Calculations on PbCd<sub>3</sub>Se<sub>2</sub>S<sub>2</sub> (C2) with GGA-PBEsol yield a volume of 28 Å³/atom. Calculations on Y<sub>2</sub>SiTe (I4<sub>1</sub>/amd) with DFT-LDA yield a formation energy of -1.1 eV/atom.